Calculations on CaSnGeP2 in R3m with LDA (remark: doubtful: it includes the strain energy of another functional's geometry) yield an energy of mixing from CaGe2P2 and CaSn2P2 in the R-3m structure of 4.209 meV/atom.